Simulation summary

compound & symmetry & system & theory & remark & result \\
\hline
amorphous InGaZnO_x (In/Ga/Zn molar ratio 2/1/2) & - & Ga atom (neighbours O at 1.80, 1.83, 1.86 and 1.89 Å; nearest metal Zn at 3.06 Å), defect-free, quenched sample 7 & r2SCAN ΔSCF & not checked against measurements; a learned potential made the glass & ΔE$_{B}$(Ga 2p) with respect to the pristine-film Ga average 0.12 eV \\
amorphous In-Ga oxide (In:Ga = 1:5) & - & Ga atom (with a share of the trapped electrons; neighbours O at 1.90, 1.96 and 1.96 Å; nearest metal Ga at 2.48 Å; 2.41 Å from the defect) at interstitial H (charge -1; as a hydroxyl; nearest metals Ga at 2.4 Å, Ga at 2.5 Å, In at 2.6 Å, Ga at 3.0 Å and Ga at 3.1 Å) & r2SCAN ΔSCF & not checked against measurements; a learned potential made the glass; metals trap two of the electrons, and in HSE06 such forms are almost never as stable as charge +1; without the cell's charged background, about 0.2 eV higher per unit of positive charge & ΔE$_{B}$(Ga 2p) with respect to the pristine-film Ga average -0.28 eV \\
amorphous Ga-Zn oxide (Ga:Zn = 2:1) & - & Ga atom (with a share of the trapped electrons; neighbours O at 1.86, 1.88 and 1.96 Å; nearest metal Ga at 2.46 Å; 1.48 Å from the defect) at an O vacancy (charge 0; the missing O was bonded to 3 Ga; nearest metals Ga at 1.5 Å, Ga at 1.9 Å, Ga at 2.2 Å, Ga at 3.1 Å and Zn at 3.4 Å) & r2SCAN ΔSCF & not checked against measurements; a learned potential made the glass; includes a lasting rearrangement of the glass & ΔE$_{B}$(Ga 2p) with respect to the pristine-film Ga average -0.38 eV \\
amorphous In-Ga-O with In:Ga = 2:1 & - & Ga atom (with a share of the trapped electrons; neighbours O at 1.86, 1.88 and 1.89 Å; nearest metal In at 2.86 Å; 1.56 Å from the defect) at an O vacancy (charge 0; the missing O was bonded to 2 In and 1 Ga; nearest metals Ga at 1.6 Å, In at 1.9 Å, In at 2.6 Å, Ga at 3.1 Å and In at 3.6 Å) & LAK ΔSCF on r2SCAN geometries & not checked against measurements; a learned potential made the glass & ΔE$_{B}$(Ga 2p) with respect to the pristine-film Ga average -0.61 eV \\
w-aluminium nitride & - & silicon–gallium defect pair (Si$_{Al}$–Ga$_{Al}$), charge -1, atom: Ga with 4 N at 2.08 to 2.62 Å, part of the defect & PBEsol ΔSCF on r2SCAN geometries & such values missed their lab check, which had only other elements & Ga 2p core-level binding energy shift relative to substitutional Ga on the Al site in charge state 0 -1.40 eV \\
4H-carborundum & - & phosphorus–gallium defect pair (P$_{C}$–Ga$_{Si}$), 4H polytype, charge 0, on the C site with 4 Si at 1.89 Å and the Si site with 4 C at 1.89 to 1.90 Å, atom: Ga with 3 C at 1.96 to 1.97 Å and 1 P at 2.20 Å, part of the defect & PBEsol ΔSCF on r2SCAN geometries & such values missed their lab check, which had only other elements & Ga 2p core-level binding energy shift relative to substitutional Ga on the Si site in charge state -1 0.58 eV \\
amorphous In-Ga-O with In:Ga = 1:1 & - & Ga atom (neighbours O at 1.82, 1.83, 1.86 and 1.88 Å; nearest metal Ga at 2.78 Å), defect-free, quenched sample 7 & r2SCAN ΔSCF & not checked against measurements; a learned potential made the glass & ΔE$_{B}$(Ga 2p) with respect to the pristine-film Ga average -0.03 eV \\
amorphous InGaZnO_x (In/Ga/Zn molar ratio 1/3/6) & - & Ga atom (neighbours O at 1.82, 1.83, 1.85 and 1.87 Å; nearest metal Zn at 3.05 Å), defect-free, quenched sample 6 & HSE06 ΔSCF on r2SCAN geometries & not checked against measurements; a learned potential made the glass & ΔE$_{B}$(Ga 2p) with respect to the pristine-film Ga average -0.30 eV \\
amorphous In-Ga-Zn oxide (In:Ga:Zn = 3:1:2) & - & Ga atom (with a share of the trapped electrons; neighbours O at 1.90, 1.91 and 1.92 Å; nearest metal In at 2.63 Å; 1.53 Å from the defect) at an O vacancy with one H 2.8 Å away (charge -1; as H on metal; the missing O was bonded to 1 In, 1 Ga and 2 Zn; the metals nearest to the vacant site are Ga at 1.5 Å, In at 1.8 Å, Zn at 2.7 Å, Zn at 2.9 Å and Zn at 3.0 Å) & r2SCAN ΔSCF & not checked against measurements; a learned potential made the glass; it may ionize in a larger cell; metals trap two of the electrons, and in HSE06 such forms are almost never as stable as charge +1; without the cell's charged background, about 0.2 eV higher per unit of positive charge & ΔE$_{B}$(Ga 2p) with respect to the pristine-film Ga average -0.66 eV \\
amorphous InGaZnO_x (In/Ga/Zn molar ratio 1/1/2) & - & Ga atom (with a share of the trapped electrons; neighbours O at 1.84, 1.90 and 2.03 Å; nearest metal Zn at 2.56 Å; 1.59 Å from the defect) at an O vacancy (charge 0; the missing O was bonded to 2 In, 1 Ga and 1 Zn; nearest metals Ga at 1.6 Å, In at 1.9 Å, Zn at 2.3 Å, In at 2.7 Å and Ga at 3.0 Å) & HSE06 ΔSCF on r2SCAN geometries & not checked against measurements; a learned potential made the glass; includes a lasting rearrangement of the glass & ΔE$_{B}$(Ga 2p) with respect to the pristine-film Ga average -0.54 eV \\
amorphous In-Ga-O with In:Ga = 1:2 & - & Ga atom (with a share of the trapped electrons; neighbours O at 1.84, 1.92 and 1.99 Å; nearest metal In at 2.58 Å; 4.33 Å from the defect) at interstitial H (charge -1; as a hydroxyl; nearest metals Ga at 2.4 Å, In at 2.7 Å, Ga at 2.8 Å, Ga at 3.1 Å and Ga at 3.2 Å) & r2SCAN ΔSCF & not checked against measurements; a learned potential made the glass; metals trap two of the electrons, and in HSE06 such forms are almost never as stable as charge +1; includes a lasting rearrangement of the glass; without the cell's charged background, about 0.2 eV higher per unit of positive charge & ΔE$_{B}$(Ga 2p) with respect to the pristine-film Ga average -0.83 eV \\
amorphous Ga-Zn-O with Ga:Zn = 1:1 & - & Ga atom (neighbours O at 1.84, 1.84 and 1.86 Å; H at 1.61 Å; nearest metal Zn at 2.85 Å; 1.52 Å from the defect) at an O vacancy holding one H (charge +1; as H on metal; the missing O was bonded to 2 Ga and 1 Zn; nearest metals Ga at 1.5 Å, Ga at 2.1 Å, Zn at 2.3 Å, Ga at 3.3 Å and Ga at 3.4 Å) & LAK ΔSCF on r2SCAN geometries & not checked against measurements; a learned potential made the glass; without the cell's charged background, about 0.2 eV higher per unit of positive charge & ΔE$_{B}$(Ga 2p) with respect to the pristine-film Ga average 0.12 eV \\
amorphous Ga$_{2}$O$_{3}$ (a-Ga$_{2}$O$_{3}$) & - & Ga atom (with a share of the trapped electrons; neighbours O at 1.94, 1.94, 1.96 and 2.10 Å; nearest metal Ga at 2.40 Å; 1.88 Å from the defect) at an O vacancy holding one H (charge -1; as H on metal; the missing O was bonded to 3 Ga; nearest metals Ga at 1.6 Å, Ga at 1.9 Å, Ga at 2.1 Å, Ga at 3.2 Å and Ga at 3.4 Å) & r2SCAN ΔSCF & not checked against measurements; a learned potential made the glass; metals trap two of the electrons; without the cell's charged background, about 0.2 eV higher per unit of positive charge & ΔE$_{B}$(Ga 2p) with respect to the pristine-film Ga average -0.24 eV \\
pseudomorphic Al$_{0.25}$Ga$_{0.75}$N layer on a GaN(0001) substrate & - & Ga atom (bonded to 3 N at 1.87 Å; 2.4 Å from the defect's centre; 6.0 Å into the Al0.25Ga0.75N from the interface at the N face (000-1) of GaN) at an N vacancy (charge +3; 6.1 Å into the Al0.25Ga0.75N from the interface at the Ga face (0001) of GaN) in a stack & HSE06 ΔSCF & atoms' shifts narrowly missed their lab check; one small model of the interface; the alloy is an ordered stand-in & Ga 2p core-level shift relative to the same atom in the defect-free structure 1.93 eV \\
overlayer of Al$_{2}$O$_{3}$ on (001)-oriented In$_{0.5}$Ga$_{0.5}$As terminated by arsenic atoms & - & Ga atom (bonded to 1 S at 2.28 Å and 3 As at 2.49 to 2.54 Å; bonded to the added S; 2.5 Å into the In0.5Ga0.5As from the interface) at an As dangling bond (backed by one As, one Ga and one In) with S in place of the As (charge -2; 1.0 Å into the In0.5Ga0.5As from the interface) in a stack & r2SCAN ΔSCF on HSE06 geometries & atoms' shifts narrowly missed their lab check; one small model of the interface; the alloy is an ordered stand-in; includes a wider rearrangement of the stack & Ga 2p core-level shift relative to the same atom in the defect-free structure -0.56 eV \\
zincblende gallium monophosphide & F$\bar{4}$3m & beryllium atom occupying a gallium lattice site, charge -1, atom: Ga with 4 P at 2.35 to 2.37 Å, 3.8 Å from the defect & PBEsol ΔSCF on r2SCAN geometries & such values missed their lab check, which had only other elements; one k-point can split like atoms by about 0.3 eV & E$_{B}$(Ga 2p) − E$_{B}$(Ga 2p, perfect crystal) -0.32 eV \\
amorphous In-Ga-Zn oxide (In:Ga:Zn = 3:1:1) & - & Ga atom (neighbours O at 1.88, 1.96, 1.96 and 2.01 Å; H at 1.66 Å; nearest metal In at 2.95 Å; 1.66 Å from the defect) at an O vacancy with one H 2.8 Å away (charge -1; as H on metal; the missing O was bonded to 3 In and 1 Ga; the metals nearest to the vacant site are Ga at 1.4 Å, In at 2.0 Å, In at 2.5 Å, In at 3.6 Å and Ga at 3.9 Å) & r2SCAN ΔSCF & not checked against measurements; a learned potential made the glass; metals trap two of the electrons, and in HSE06 such forms are almost never as stable as charge +1; without the cell's charged background, about 0.2 eV higher per unit of positive charge & ΔE$_{B}$(Ga 2p) with respect to the pristine-film Ga average -0.23 eV \\
amorphous Al$_{2}$O$_{3}$ layer on beta-Ga$_{2}$O$_{3}$($\bar{2}$01) & - & Ga atom (bonded to 5 O at 1.90 to 2.04 Å; 2.2 Å from the defect's centre; 2.3 Å into the β-Ga2O3 from the interface) at an O vacancy (charge +2; 0.8 Å into the β-Ga2O3 from the interface) in a stack & PBEsol ΔSCF on HSE06 geometries & atoms' shifts narrowly missed their lab check; one small model of the interface; the glass has partly ordered; includes a wider rearrangement of the stack & total Ga 2p core-level shift referenced to the mean line of defect-free β-Ga$_{2}$O$_{3}$ 0.79 eV; initial-state part of the Ga 2p shift (relative to the mean line inside the β-Ga2O3 without the defect) 0.83 eV; final-state (screening) part of the Ga 2p shift (relative to the mean line inside the β-Ga2O3 without the defect) -0.04 eV \\
all-amorphous Al$_{2}$O$_{3}$-on-In$_{3}$GaZn$_{2}$O$_{8}$ stack & - & Ga atom (bonded to 4 O at 1.80 to 1.91 Å; 2.5 Å from the defect's centre; 0.5 Å into the amorphous In3GaZn2O8 from the interface) at an O vacancy with added F (charge +1; 1.8 Å into the amorphous Al2O3 from the interface) in a stack & HSE06 ΔSCF & atoms' shifts narrowly missed their lab check; one small model of the interface; includes a wider rearrangement of the stack & Ga 2p core-level shift relative to the same atom in the defect-free structure 0.34 eV \\
amorphous Ga-Zn-O with Ga:Zn = 1:5 & - & Ga atom (neighbours O at 1.84, 1.85 and 1.86 Å; H at 1.62 Å; nearest metal Zn at 3.02 Å; 1.62 Å from the defect) at an O vacancy holding two H (charge +2; as one H on metal and a hydroxyl; the missing O was bonded to 2 Ga and 1 Zn; nearest metals Ga at 1.7 Å, Zn at 2.0 Å, Ga at 2.9 Å, Zn at 3.0 Å and Ga at 3.3 Å) & HSE06 ΔSCF on r2SCAN geometries & not checked against measurements; a learned potential made the glass; without the cell's charged background, about 0.2 eV higher per unit of positive charge & ΔE$_{B}$(Ga 2p) with respect to the pristine-film Ga average 0.46 eV \\
amorphous InGaZnO_x (In/Ga/Zn molar ratio 1/2/1) & - & Ga atom (neighbours O at 1.81, 1.83, 1.83 and 1.89 Å; nearest metal Ga at 3.04 Å), defect-free, quenched sample 6 & r2SCAN ΔSCF & not checked against measurements; a learned potential made the glass & ΔE$_{B}$(Ga 2p) with respect to the pristine-film Ga average 0.20 eV \\
zincblende gallium monoarsenide & - & arsenic–arsenic defect pair (As$_{Ga}$–As$_{Ga}$), charge +2, atom: Ga with 4 As at 2.42 to 2.50 Å, 4.1 Å from the defect & PBEsol ΔSCF on r2SCAN geometries & such values missed their lab check, which had only other elements; one k-point can split like atoms by about 0.3 eV & E$_{B}$(Ga 2p) − E$_{B}$(Ga 2p, perfect crystal) 0.57 eV \\
all-amorphous SiO$_{2}$-on-InGaZnO$_{4}$ stack & - & Ga atom (bonded to 4 O at 1.84 to 1.97 Å; 2.0 Å from the defect's centre; 2.4 Å into the amorphous InGaZnO4 from the interface) at an O vacancy (charge +2; 2.2 Å into the amorphous InGaZnO4 from the interface) in a stack & PBEsol ΔSCF on HSE06 geometries & atoms' shifts narrowly missed their lab check; one small model of the interface; includes a wider rearrangement of the stack; an unsure alignment; the defect has rebonded away from its first site & Ga 2p core-level shift relative to the same atom in the defect-free structure 0.25 eV; initial-state component of the Ga 2p CLS vs. the same atom in the defect-free cell 0.30 eV; final-state (screening) contribution to the Ga 2p binding energy shift relative to the same atom in the defect-free structure -0.05 eV \\
Al$_{2}$O$_{3}$-on-GaN heterostructure with (0001) substrate orientation & - & Ga atom (bonded to 1 O at 1.91 Å, 2 N at 1.92 to 1.93 Å and 1 F at 1.95 Å; bonded to the added F; 0.6 Å into the GaN from the interface at the Ga face (0001) of GaN) at an N vacancy with added F (charge 0; 0.4 Å into the GaN from the interface at the Ga face (0001) of GaN) in a stack & r2SCAN ΔSCF on HSE06 geometries & atoms' shifts narrowly missed their lab check; one small model of the interface; the glass has partly ordered & E$_{B}$(Ga 2p) − ⟨E$_{B}$⟩(Ga 2p inside defect-free GaN) 1.10 eV \\
amorphous Ga-Zn-O with Ga:Zn = 5:1 & - & Ga atom (neighbours O at 1.87, 1.95, 2.00 and 2.02 Å; H at 1.69 Å; nearest metal Ga at 2.99 Å; 1.69 Å from the defect) at an O vacancy holding two H (charge 0; as two H on metals; the missing O was bonded to 2 Ga and 1 Zn; nearest metals Ga at 1.7 Å, Ga at 1.9 Å, Zn at 2.0 Å, Ga at 3.0 Å and Ga at 3.2 Å) & LAK ΔSCF on r2SCAN geometries & not checked against measurements; a learned potential made the glass & ΔE$_{B}$(Ga 2p) with respect to the pristine-film Ga average -0.36 eV \\
Al$_{2}$O$_{3}$-on-Al$_{0.25}$Ga$_{0.75}$N heterostructure with (0001) substrate orientation & - & Ga atom (bonded to 3 N at 1.87 to 1.88 Å; 2.4 Å from the defect's centre; 3.3 Å into the Al0.25Ga0.75N from the interface at the Ga face (0001) of Al0.25Ga0.75N) at an N vacancy (charge +3; 4.0 Å into the Al0.25Ga0.75N from the interface at the Ga face (0001) of Al0.25Ga0.75N) in a stack & r2SCAN ΔSCF on HSE06 geometries & atoms' shifts narrowly missed their lab check; one small model of the interface; the glass has partly ordered & Ga 2p core-level shift relative to the same atom in the defect-free structure 1.89 eV \\
amorphous InGaZnO_x (In/Ga/Zn molar ratio 1/3/2) & - & Ga atom (neighbours O at 1.81, 1.86, 1.87 and 1.90 Å; nearest metal Ga at 3.09 Å), defect-free, quenched sample 6 & r2SCAN ΔSCF & not checked against measurements; a learned potential made the glass & ΔE$_{B}$(Ga 2p) with respect to the pristine-film Ga average -0.05 eV \\
amorphous InGaZnO_x (In/Ga/Zn molar ratio 1/4/1) & - & Ga atom (neighbours O at 1.81, 1.87, 1.93, 2.03 and 2.05 Å; nearest metal Ga at 2.88 Å; 2.51 Å from the defect) at interstitial H (charge +1; as a hydroxyl; nearest metals Ga at 2.5 Å, Ga at 2.5 Å, Ga at 2.8 Å, Ga at 2.8 Å and In at 3.0 Å) & HSE06 ΔSCF on r2SCAN geometries & not checked against measurements; a learned potential made the glass; without the cell's charged background, about 0.2 eV higher per unit of positive charge & ΔE$_{B}$(Ga 2p) with respect to the pristine-film Ga average -0.23 eV \\
polar-oriented Al$_{0.25}$Ga$_{0.75}$N with Si$_{3}$N$_{4}$ overlayers & - & Ga atom (bonded to 1 H at 1.55 Å and 3 N at 1.98 to 1.99 Å; bonded to the added H; 0.7 Å into the Al0.25Ga0.75N from the interface at the metal face (0001) of Al0.25Ga0.75N) at interstitial H (charge -1; 0.9 Å into the amorphous Si3N4 from the interface at the metal face (0001) of Al0.25Ga0.75N) in a stack & HSE06 ΔSCF & atoms' shifts narrowly missed their lab check; one small model of the interface; a bond of the stack has broken & Ga 2p core-level shift relative to the same atom in the defect-free structure -0.71 eV \\
amorphous Ga-Zn oxide (Ga:Zn = 1:2) & - & Ga atom (neighbours O at 1.80, 1.84, 1.88 and 1.90 Å; nearest metal Zn at 3.11 Å), defect-free, quenched sample 5 & LAK ΔSCF on r2SCAN geometries & not checked against measurements; a learned potential made the glass & ΔE$_{B}$(Ga 2p) with respect to the pristine-film Ga average -0.21 eV \\
amorphous Al2O3 on amorphous InGaZnO4 & - & Ga atom (bonded to 3 O at 1.78 to 1.89 Å and 1 N at 1.96 Å; bonded to the added N; 4.2 Å into the amorphous InGaZnO4 from the interface) at an O vacancy with added N (charge +4; spin moment 1 μB; 3.4 Å into the amorphous InGaZnO4 from the interface) in a stack & HSE06 ΔSCF & atoms' shifts narrowly missed their lab check; one small model of the interface; the mean of any spin-split line; includes a wider rearrangement of the stack; an unsure alignment; atoms move off their sites; the defect has rebonded away from its first site & E$_{B}$ − ⟨E$_{B}$⟩ for Ga 2p (average taken inside the amorphous InGaZnO$_{4}$ without the defect) 0.81 eV \\
wurtzite gallium mononitride & - & vacancy–lithium defect pair (V$_{N}$–Li$_{Ga}$), charge -1, atom: Ga with 3 N at 1.96 to 1.97 Å, 1.9 Å from the defect & r2SCAN ΔSCF & such values missed their lab check, which had only other elements & E$_{B}$(Ga 2p) − E$_{B}$(Ga 2p, perfect crystal) -0.15 eV; Ga 2p initial-state CLS vs. defect-free bulk 0.21 eV; final-state contribution to the Ga 2p core-level shift relative to the perfect crystal -0.36 eV \\